CdIn2SnN4 (I-42m) / r2SCAN+rVV10 / magnetization M: 0.0 μB/atom
Lu2Pd2Pb (P4/mbm) / r²SCAN / theoretical density: 12.02 g cm⁻³ / ΔE vs. competing phases: -40 meV atom⁻¹ / cohesive energy: 4.80 eV/atom / DOS at E_F: 0.52 per eV per atom
Zr3ON (R-3) / r²SCAN / volume: 14 Å^3/atom
Pb8Bi9Te9 (Imm2) / r2SCAN+rVV10 / enthalpy of formation: -0.3 eV/atom
Mg5InRhSn11O30 (Cm) / HSE / magnetization M: 0.0 μB/atom
cristobalite-type BAsO4 (I-4), (112) surface, on: cation / r²SCAN / H2O adsorption energy at a metal or metalloid cation site: -1.51 eV / NH3 adsorption energy at a metal or metalloid cation site: -2.08 eV / adsorption energy difference (H2O minus NH3) at a metal or metalloid cation site: 0.56 eV
Zn5In4As4Te5 (Cmc21) / r2SCAN+rVV10 / magnetization M: 0.0 μB/atom
BaLa2Te4 (I-42d) / r2SCAN+rVV10 / volume: 34 Å^3/atom